Calculated properties

crystal & symmetry & case & theory & remark & result & experiment \\
\hline
K4BeAs2 & R-3m, No. 166 & - & DFT-HSE06 & - & theoretical E_gap 1.55 eV & - \\
Sr6RhPt & P-31c, No. 163 & - & DFT-r2SCAN & - & formation energy per atom -0.38 eV atom⁻¹ & - \\
S2N2 & P21/c, No. 14 & - & DFT-HSE06 & - & theoretical E_g^dir 3.89 eV & - \\
Cu2In2SeS3 & C2, No. 5 & - & DFT-r2SCAN & - & G-modulus 26 GPa; Young's modulus 70 GPa & - \\
double perovskite Sr2ScSbO6 & P21/c, No. 14 & - & r2SCAN+rVV10 & - & crystal density 5.63 g/cm³; energy relative to competing phases -101 meV atom⁻¹; cohesive energy (E_coh) 5.84 eV atom⁻¹ & Sr2ScSbO6 (tetragonal): density 5.49 g/cm³ \\
LiMnTiO4 & Imma, No. 74 & - & r2SCAN+U & - & theoretical Kane energy E_P of the lowest direct interband transition 0.00 eV; theoretical absorption onset offset E_onset − E_g 0.09 eV; birefringence at a wavelength of 589 nm 0.417; real part of the complex refractive index at 589 nm 2.22 & - \\
Na2PdO2 & Cmc21, No. 36 & - & HSE06+D3 & - & formation energy per atom -1.21 eV atom⁻¹ & - \\
ZnWN2 & P63/mmc, No. 194 & - & HSE06 with spin-orbit coupling where it matters, over all directions & - & conduction-band effective mass 0.46 mₑ & - \\
Zn2TeS & I-42d & temperature: 300 & DFT-r2SCAN & - & maximum directional lattice thermal conductivity at 300 K from the Boltzmann transport equation with r2SCAN 14.56 W/m-K; isotopically pure average lattice thermal conductivity at 300 K (r2SCAN, BTE) 15.34 W/m-K; four-phonon scattering fraction for heat-carrying modes at 300 K from the Boltzmann transport equation with r2SCAN 18.6 %; phonon mean free path at 50% cumulative lattice thermal conductivity at 300 K (BTE, r2SCAN) 222.8 nm; r2SCAN phonon thermal conductivity in the a direction at 300 K from Boltzmann transport theory 14.28 W/m-K; lattice thermal cond. κ_latt ∥ b (T = 300 K, r2SCAN, Boltzmann eq.) 14.28 W/m-K & - \\
Pr4Mg5Ge6 & Cmc21, No. 36 & - & DFT-r2SCAN & without scattering by electrons; metallic, and in good metals electrons carry most of the heat; the lattice part leaves out scattering by electrons, so may be too high & r2SCAN phonon thermal conductivity in the a direction at 300 K from Boltzmann transport theory 3.65 W/m-K; lattice thermal cond. κ_latt ∥ b (T = 300 K, r2SCAN, Boltzmann eq.) 2.19 W/m-K; κ_L along c at 300 K (r2SCAN-BTE) 2.17 W/m-K; isotopically pure average lattice thermal conductivity at 300 K (r2SCAN, BTE) 2.71 W/m-K; maximum directional lattice thermal conductivity at 300 K from the Boltzmann transport equation with r2SCAN 3.65 W/m-K & - \\
MgB2C2 & Pnnm, No. 58 & - & AMSET (on r2SCAN's bands) & - & electron drift mobility in the photodiode 156.0 cm²/Vs; photodiode hole mobility μ_h 112.3 cm²/Vs & - \\
LaZn5 & P6/mmm, No. 191 & - & DFT-r2SCAN & - & magnetic moment per atom 0.00 μB per atom & - \\
NaCl-type YAs & - & start: PBEsol & G0W0@PBEsol & - & excited-electron lifetime at 2 eV from one-shot GW on top of PBEsol 11.9 fs; electron inelastic mean free path at 2 eV (G0W0 on top of PBEsol) 9.8 nm; PBEsol+G0W0 quasiparticle lifetime of holes 2 eV below the Fermi level 8.2 fs; hot-hole inelastic scattering length at 2 eV by G0W0 starting from PBEsol 2.6 nm; electron inelastic mean free path at 5 eV (G0W0 on top of PBEsol) 2.0 nm & - \\
As2Te2S & P21/c, No. 14 & temperature: 300 & r2SCAN+rVV10 & - & κ_L along c at 300 K (r2SCAN-BTE) 3.03 W/m-K & - \\
RaIn2P2 & P63/mmc & - & r2SCAN+rVV10 & - & effective electron mass m_n* in the direction of lowest mass 0.04 mₑ; electron effective mass in the heaviest direction 0.12 mₑ; splitting between the lowest and next conduction bands at the conduction band minimum 0.94 eV; closest approach in energy of the next band to the lowest conduction band in the vicinity of the CBM 0.83 eV; splitting between the spin-up and spin-down conduction band minima 0.00 eV; lowest hole effective mass in any crystal direction 0.05 mₑ & - \\
SrCd2P2 & P-3m1, No. 164 & - & an independent-particle absorption spectrum (r2SCAN, shifted to HSE06's gap) & - & theoretical absorption onset offset E_onset − E_g 0.07 eV & - \\